Task: estimate the r2SCAN+rVV10 result for cubic F3Sc.
Answer: magnetization M 0.00 μB per atom

Q: What does r2SCAN meta-GGA give for Mg3Pt4Zn (space group P4/mmm)?
A: The magnetization M is 0.00 μB per atom.